Computed values

H + GaF3 → HF + GaF2 (abstraction, gas phase) | ωB97X-D3(BJ) | Hirshfeld charge of Ga in the first product 0.60 e | length of the newly formed H–F bond in the second product 0.93 Å | Mayer bond order of the new H-F bond in the second product 0.97